Calculated properties

gaseous OF⁻, singlet, anion of: oxygen monofluoride by ωB97X-D3(BJ) -> O-F distance 1.493 Å